| Compound | Space group | Case | Functional | Remark | Average DOS within approximately ±0.2 eV of the Fermi level [states/eV per atom] |
|---|---|---|---|---|---|
| Te$_8$WZr | P422, tetragonal | +3.6% biaxial strain parallel to (001), zero out-of-plane strain | PBEsol | doubtful | 0.337 |
| CaMgNb$_2$P$_4$ | P4/mmm, tetragonal | - | WC | doubtful | 0.356 |